Calculated properties

formula	space group	measured	functional	theoretical minimum vertical gap between the valence and conduction bands [eV]
KBBr4	Pnna	-	HSE	5.26
defect chalcopyrite CdIn2Se4	-	smallest direct gap 1.49 eV (β, absorption edge)	r2SCAN+rVV10	1.40